Ru(C2O4)(OH)(H2O)3⁻ (aq) (octahedral, singlet, ligand bound by 2 carboxyl O; ligand, in any protonation state: oxalate) was studied in ωB97M-V/SMD//B3LYP-D4 with no outer waters, where its Ru–O(carboxyl) Wiberg bond index equals 0.35, its WBO(Ru–OH) equals 0.44, its lowest Ru–O(H2O) WBI equals 0.22 and its largest Ru–O(water) Wiberg bond index equals 0.25.